With r²SCAN+rVV10, we obtain for the HgZn₄STe₄(112̄0) surface in R3m (6.4 Å film) a surface formation energy of 0.35 J/m2.
With r2SCAN meta-GGA, we obtain for Hf substituting for Cr in C15 NbCr2 in Fd-3m (6.25% Hf) an a-axis lattice constant of 6.983 Å, an average bond length at the dopant site (6 nearest neighbors) of 2.598 Å and a relative variation of the volume per atom of 2.992 %.
Calculations on a Co(Ni) center in NiAl₂O₄ in I4₁/amd (1 in 4) with r2SCAN meta-GGA yield a N(E) within ~0.4 eV of EF of 0.357 states/eV per atom, a spin polarisation in the vicinity of the Fermi level of -100 %, a net spin magnetisation per cell of 9 μ_B and a highest spin moment of any atom of 2.644 μ_B.
Calculations on the Ru₃Ni(112̄0) surface in P6̄m2 (4.0 Å film) with optB86b-vdW yield a computed band gap of 0.00 eV.
With DFT (PBEsol), we obtain for the CaCo₂Si₂(100) surface in I4/mmm (7.7 Å film) a mean NN distance of 2.365 Å, a film thickness t from the outermost nuclear positions of 5.954 Å and a minimum nearest-neighbour distance of 2.191 Å.
With r2SCAN meta-GGA, we obtain for FeCoNi6 in Fm-3m an incompressibility of 215 GPa.
With BEEF-vdW, we obtain for C substituting for B in Sr2Pt6BSb in R-3m (1 in 4) (remark: doubtful) a N(E) within ~0.4 eV of EF of 0.366 states/eV per atom.
Calculations on the Rb₂AgBiCl₆(100) surface in I4/m (3.7 Å film) with HISS yield a computed minimum direct band gap of 1.296 eV.
Calculations on Ag5Cu2 in I4/mmm with DFT (PBEsol) yield a N(E) within ~0.4 eV of EF of 0.277 states/eV per atom.
Calculations on Cr₄N in Fdd2 with PET-OMat-S (machine-learned potential) (remark: without LO-TO splitting) yield a highest-frequency Γ mode without LO–TO splitting of 695 1/cm.
With r²SCAN+D3(BJ), we obtain for a Cuᵢ⁰ center in NbCl₂BrI in Immm (30-atom cell) a computed widest DOS gap near the Fermi level EF of 0.840 eV and a computed gap between the highest occupied and lowest unoccupied levels of 0.097 eV.
Calculations on the Na₃ScBr₆(0001) surface in P3̄1c (12.9 Å film) with r2SCAN meta-GGA (remark: doubtful: it includes the strain energy of another functional's geometry) yield a surface formation energy of 0.07 J/m2.
Calculations on In substituting for Ga in Ba4SrGaAl5 in P-6m2 (1 in 4) with vdW-DF-cx yield a N(E) within ~0.4 eV of EF of 0.641 states/eV per atom.
With SG4, we obtain for TiCu₄ZnAl₂ in P4/mmm a N(E) within ~0.4 eV of EF of 0.399 states/eV per atom.
Calculations on Ta₄Mo₃Ir in Pmmm with DFT-LDA yield an atomic volume of 15.9 Å³/atom.
With DFT (PBEsol), we obtain for a two-dimensional crystal of SnBiSbTe₄ a computed widest DOS gap near the Fermi level EF of 0.619 eV and a computed gap between the highest occupied and lowest unoccupied levels of 0.619 eV.
Calculations on a Se(N) center (site 1 of 2) in Al₅N₄As in Cm (1 in 12) with HSE06 hybrid DFT yield a N(E) within ~0.4 eV of EF of 0.073 states/eV per atom.
Calculations on La6IrO12 in R-3 with r²SCAN+D3(BJ)-ATM yield a highest spin moment of any atom of 1.397 μ_B.
Calculations on ZrAuIn in P6₃mc with r2SCAN meta-GGA yield a N(E) within ~0.4 eV of EF of 0.297 states/eV per atom.
With MACE-MPA-0+D3(BJ) (machine-learned potential), we obtain for an As(S) center in Ag₂Al₂STe₃ in C2 (1 in 4) a substitutional energy of 1.76 eV.
With r2SCAN meta-GGA, we obtain for an Al(Sn) center in Hf₅SnSb₂ in C2/c (1 in 4) a N(E) within ~0.4 eV of EF of 0.623 states/eV per atom.
With HSE06 hybrid DFT, we obtain for the (10-11) surface of Ti in P6/mmm (11.4 Å film) (remark: doubtful: it includes the strain energy of another functional's geometry) a surface formation energy of 2.30 J/m2. Experimentally, Ti (P63/mmc) has a mean surface energy of 1.7 J/m².
With PET-MAD-S 1.6 (machine-learned potential), we obtain for InGa₃Al₂N₆ in P31m an incompressibility of 186 GPa.
With r2SCAN meta-GGA, we obtain for Mg₄Zn₄S₃O₂SeTe₂ in Pmm2 a formation enthalpy of -1.21 eV per atom.
Calculations on a Si(Ge) center (5-fold site) in La₃Pd₄Ge₄ in C2/m (1 in 12) with rev-vdW-DF2 yield a N(E) within ~0.4 eV of EF of 0.658 states/eV per atom.
Calculations on a two-dimensional crystal of Mo₃S₃SeTe₂ in Cm (1 layer) with rVV10 yield a formation enthalpy of -0.53 eV per atom.
Calculations on a C(N) center (site 1 of 3) in YSc₃In₂N₆ in C2 (1 in 18) with r²SCAN+D3(BJ) (remark: doubtful: it includes the strain energy of another functional's geometry) yield a substitutional energy of 3.84 eV.
Calculations on Ti₃Co₂Al in P4/mmm with MACE-MPA-0 (machine-learned potential) (remark: without LO-TO splitting) yield a highest-frequency Γ mode without LO–TO splitting of 318 1/cm.
Calculations on a Va(S)⁰ center (site 1 of 4) in MgCd₂S₂Se in Cm (36-atom cell) with HSE06 hybrid DFT yield an average outward relaxation of the first-neighbor shell around the defect of -0.183 Å and a maximum change in position of a host atom of 0.637 Å.
Calculations on Ti₂AlC MAX phase with BEEF-vdW yield a N(E) within ~0.4 eV of EF of 0.413 states/eV per atom.
Calculations on MgHfPt₂Bi₂ in I4̄2d with DFT (PBEsol) yield an incompressibility of 108 GPa.
With DFT (PBEsol), we obtain for Fe7GaAl4 in P-3m1 a N(E) within ~0.4 eV of EF of 0.822 states/eV per atom, a spin polarisation in the vicinity of the Fermi level of -30.38 %, a Hill shear modulus of 74.64 GPa, an aggregate Young's modulus Y (VRH) of 192.7 GPa, a C11 of 310.7 GPa and a C12 of 103.3 GPa.